Calculated properties

1. Ca5Ag (No. 123), (101)-oriented surface, 11.0 Å film: r²SCAN+SOC (remark: doubtful: it includes the strain energy of another functional's geometry) surface energy σ 0.64 J m-2
2. Pd5Sn (No. 67), (110)-oriented surface, 6.8 Å film: PBEsol surface energy σ 1.49 J m-2
3. Ca4YIn5 (No. 123), (110)-oriented surface, 8.0 Å film: LDA (remark: doubtful: it includes the strain energy of another functional's geometry) surface energy σ 0.87 J m-2
4. BaPd2Al5 (No. 71), (100)-oriented surface, 10.4 Å film: HSE06 (remark: doubtful: it includes the strain energy of another functional's geometry) surface energy σ 1.17 J m-2
5. ZrAuGa (Pnma), (110) surface, 3.4 Å film: PBEsol surface energy σ 1.74 J m-2
6. Ag8In (I4/mmm), (100) surface, 17.3 Å film: HSEsol (remark: doubtful: it includes the strain energy of another functional's geometry) surface energy σ 1.06 J m-2
7. Mo2RuCu (No. 99), (110)-oriented surface, 6.7 Å film: HSE06 (remark: doubtful: it includes the strain energy of another functional's geometry) surface energy σ 2.40 J m-2
8. Eu2PBr (No. 166), (10-10)-oriented surface, 6.1 Å film: PET-OMat-S (machine-learned potential) surface energy σ 0.64 J m-2
9. Pd5Au (No. 12), (010)-oriented surface, 16.6 Å film: PBEsol surface energy σ 1.95 J m-2
10. bct Sn (I4/mmm), (001) surface, 16.9 Å film: SevenNet-l3i5 (machine-learned potential) surface energy σ 0.21 J m-2 [experiment: Sn (I41/amd): mean surface energy 0.68 J/m² (polycrystal)]
11. CuPt-ordered Ga2PAs, (11-20)-oriented surface, 7.8 Å film: r2SCAN surface energy σ 0.78 J m-2
12. Hf6C3N2O (No. 12), (100)-oriented surface, 6.8 Å film: SevenNet-0 (machine-learned potential) surface energy σ 1.64 J m-2